Calculated properties

orthorhombic Ta5WC6 (Cmmm), uniaxial [001] strain of -1.5%
functional: DFT-PBE
DOS within ~0.4 eV of EF: 0.344 states/eV per atom
applied uniaxial stress (σ > 0 for tension): -12.58 GPa

monoclinic ordered W0.5Mo0.5Se2 (Pm)
functional: PBE+D3(BJ)
average nearest-neighbor distance at the 3-coordinate Se site: 2.566 Å

Ti6InAlC2 (P4/mmm)
functional: DFT-PBEsol
cell volume per atom: 14.5 A^3/atom

Ta2GaAl (Pmmm)
functional: SevenNet-0 (machine-learned potential)
remark: doubtful: it relaxed to a cell whose proportions differ from the given one's by over 8%
bulk modulus K: 157 GPa